First-principles data

1. SnCdGe2O7 (space group Imma), neutral O vacancy (site 1 of 4), 44-atom cell, from the pure elements: MS0 (remark: doubtful: it includes the strain energy of another functional's geometry) formation energy 3.56 eV